{"compound": "Al3GaSb4", "space_group": "P-43m", "system": "neutral Al vacancy, 32-atom cell", "method": "DFT-PBEsol", "mean outward shift of the defect site's first shell of neighbours [Å]": -0.354, "largest shift of a host atom [Å]": 0.370}
{"compound": "scandium gallium zinc oxide (ScGaZnO4)", "space_group": "No. 160", "system": "(11-20) surface, 8.2 Å thick film", "method": "DFT-PBEsol", "calculated smallest direct gap [eV]": 2.589}
{"compound": "intermetallic RhCo", "space_group": "No. 166", "system": "(11-20) surface, 6.5 Å thick film", "method": "DFT-PBEsol", "net magnetic moment [μB per atom]": 1.23}
{"compound": "orthorhombic tridymite (SiO2)", "space_group": "No. 20", "system": "(110) surface, 4.4 Å thick film", "method": "PBEsol+D3(BJ)", "electron affinity [eV]": 2.76, "lab value": "SiO2 (amorphous): electron affinity = 0.9 eV (298 K)"}